Calculated properties

wurtzite AlN in P63mc, vacancy of Al, in its lowest form at each charge by r²SCAN (remark: not checked against measurements) → lowest principal value of the elastic dipole (positive if it expands the crystal) (charge -2, Fermi level at the valence band top) -6.1 eV, middle principal value of the elastic dipole (positive if it expands the crystal) (charge -2, Fermi level at the valence band top) 12.9 eV, highest principal value of the elastic dipole (positive if it expands the crystal) (charge -2, Fermi level at the valence band top) 16.1 eV
zinc-blende BN, V_B-O_N associate, ground-state structure at each charge state q by r²SCAN (remark: not checked against measurements) → lowest principal value of the elastic dipole (positive if it expands the crystal) (charge -2, Fermi level at the valence band top) 3.7 eV, middle principal value of the elastic dipole (positive if it expands the crystal) (charge -2, Fermi level at the valence band top) 5.5 eV, highest principal value of the elastic dipole (positive if it expands the crystal) (charge -2, Fermi level at the valence band top) 5.5 eV
L12 Al3Sc in Pm-3m, Hf_Al defect by RPBE (remark: not checked against measurements) → lowest principal value of the elastic dipole (positive if it expands the crystal) 5.7 eV, middle principal value of the elastic dipole (positive if it expands the crystal) 5.7 eV, highest principal value of the elastic dipole (positive if it expands the crystal) 8.2 eV
Si, Cl_Si defect, ground-state structure at each charge state q by DD-r2SCAN → lowest principal value of the elastic dipole (positive if it expands the crystal) (charge +2, Fermi level at the valence band top) 4.3 eV, middle principal value of the elastic dipole (positive if it expands the crystal) (charge +2, Fermi level at the valence band top) 7.9 eV, highest principal value of the elastic dipole (positive if it expands the crystal) (charge +2, Fermi level at the valence band top) 8.6 eV
beta-Si3N4 in P63/m, Sn_i defect, most stable configuration on the diffusion path by GGA-PBEsol (remark: not checked against measurements) → lowest principal value of the elastic dipole (positive if it expands the crystal) (charge 0) 4.9 eV, middle principal value of the elastic dipole (positive if it expands the crystal) (charge 0) 13.6 eV, highest principal value of the elastic dipole (positive if it expands the crystal) (charge 0) 13.6 eV
baddeleyite-type HfO2, Si_Hf defect, ground-state structure at each charge state q by r²SCAN (remark: not checked against measurements) → lowest principal value of the elastic dipole (positive if it expands the crystal) (charge 0) -16.9 eV, middle principal value of the elastic dipole (positive if it expands the crystal) (charge 0) 3.8 eV, highest principal value of the elastic dipole (positive if it expands the crystal) (charge 0) 6.2 eV
zinc-blende GaAs in F-43m, vacancy of As next to a vacancy of Ga, in its lowest form at each charge by r²SCAN → lowest principal value of the elastic dipole (positive if it expands the crystal) (charge +1, Fermi level at the valence band top) -1.7 eV, middle principal value of the elastic dipole (positive if it expands the crystal) (charge +1, Fermi level at the valence band top) 1.1 eV, highest principal value of the elastic dipole (positive if it expands the crystal) (charge +1, Fermi level at the valence band top) 4.2 eV
TiN, V_Ti-Cu_Ti associate, most stable configuration on the diffusion path by r²SCAN (remark: a rival form or path lies close; not checked against measurements) → lowest principal value of the elastic dipole (positive if it expands the crystal) -8.0 eV, middle principal value of the elastic dipole (positive if it expands the crystal) -3.6 eV, highest principal value of the elastic dipole (positive if it expands the crystal) -3.6 eV
CuAu-I ordered InGaAs2 in P-4m2, H_i-V_In associate, ordered alloy, lowest-energy configuration for each charge state by r²SCAN (remark: not checked against measurements) → lowest principal value of the elastic dipole (positive if it expands the crystal) (charge -1, Fermi level at the valence band top) -12.9 eV, middle principal value of the elastic dipole (positive if it expands the crystal) (charge -1, Fermi level at the valence band top) -7.1 eV, highest principal value of the elastic dipole (positive if it expands the crystal) (charge -1, Fermi level at the valence band top) -2.1 eV
α-Al2O3 in R-3c, Bi on Al's site, in its lowest form at each charge by r²SCAN (remark: not checked against measurements) → lowest principal value of the elastic dipole (positive if it expands the crystal) (charge 0) 18.5 eV, middle principal value of the elastic dipole (positive if it expands the crystal) (charge 0) 32.0 eV, highest principal value of the elastic dipole (positive if it expands the crystal) (charge 0) 32.0 eV
C in Fd-3m, Os_C defect, ground-state structure at each charge state q by HSE → lowest principal value of the elastic dipole (positive if it expands the crystal) (charge -1, Fermi level at the valence band top) 39.8 eV, middle principal value of the elastic dipole (positive if it expands the crystal) (charge -1, Fermi level at the valence band top) 39.8 eV, highest principal value of the elastic dipole (positive if it expands the crystal) (charge -1, Fermi level at the valence band top) 45.8 eV
rutile SnO2, V_Sn-F_O associate, ground-state structure at each charge state q by r²SCAN (remark: the supercell may bias an open shell's anisotropy; not checked against measurements) → lowest principal value of the elastic dipole (positive if it expands the crystal) (charge -2, Fermi level at the valence band top) 2.6 eV, middle principal value of the elastic dipole (positive if it expands the crystal) (charge -2, Fermi level at the valence band top) 6.6 eV, highest principal value of the elastic dipole (positive if it expands the crystal) (charge -2, Fermi level at the valence band top) 14.3 eV